Formula, Theory, Shortest distance across the interface [Å], Interface dipole potential step ΔV [eV]
LaCuOS(001) (P4/nmm)/Ge(100) (Fd-3m) stack, r2SCAN+rVV10, 2.43, -0.316